* Al2AsSb (P3m1): PW91 hole effective mass (harmonic mean over directions) 0.227 m0